First-principles data

ordered Hg0.2Cd0.8Te (space group R3m, rhombohedral); HSE; E_form -0.53 eV atom⁻¹
scandium zirconium nitride ScZr2N2 (space group Immm, orthorhombic); r²SCAN; E_form -1.60 eV atom⁻¹
Ti4Pd15Au (space group P4/mmm); r²SCAN; E_form -0.57 eV atom⁻¹
scandium osmium carbide Sc3OsC4 (space group Immm, orthorhombic); r²SCAN; E_form -0.55 eV atom⁻¹
intermetallic La4Sn3 (space group I-43d, cubic); HSE; E_form -0.94 eV atom⁻¹
ordered HgSe0.5S0.5 (space group P3221, trigonal); r²SCAN; E_form -0.25 eV atom⁻¹
SrSn2O3 (space group P21/c); r2SCAN+rVV10; E_form -2.03 eV atom⁻¹
Gd3SbO3 (space group C2/m, monoclinic); r²SCAN; E_form -3.03 eV atom⁻¹
copper cadmium aluminum sulfide CuCd2AlS4 (space group I-4, tetragonal); r2SCAN+rVV10; E_form -0.88 eV atom⁻¹
NaAsS2 (space group P21/c, monoclinic); r2SCAN+rVV10; E_form -0.72 eV atom⁻¹
intermetallic Ti3Nb3Sn2 (space group R32, rhombohedral), no spin; r²SCAN; E_form -0.28 eV atom⁻¹
Cs2WO4 (space group Pnma); r2SCAN+rVV10; E_form -2.40 eV atom⁻¹